* Mg₁₀GeBi (C2): DFT-PBE volume 23 Å³/atom
* Ti2Si2S4TeSe3, sheet: DFT-PBEsol (remark: doubtful) work function 5.3 eV
* Ga₂AlP₃ (Imm2): DFT-PBE lowest optical phonon at the zone centre (negative if imaginary) 101.3 cm⁻¹, mean electronic relative permittivity 9.693
* InGaNSb (P3m1): DFT-PBE (remark: doubtful) mean Fermi velocity 4.015 10⁵ m/s
* TaWNi₆ (P6̄m2): EAM (force field) volume 12 Å³/atom
* Ba₂SrHf₃O₉ (P3̄m1): DFT-PBE mean electron effective mass 0.48 m_e
* TiVO₄ (I4̄m2), +2% (110) biaxial strain, out-of-plane dimension fixed: DFT-PBEsol calculated band gap 0.0 eV
* CdHg₃Zn₂S₆ (P3m1): DFT-PBE elastic constant C33 102.5 GPa, elastic constant C44 17.21 GPa, Poisson's ratio (Hill average) 0.347, longitudinal speed of sound in a polycrystal 3.703 km/s, transverse speed of sound in a polycrystal 1.792 km/s, elastic Debye temperature 206.5 K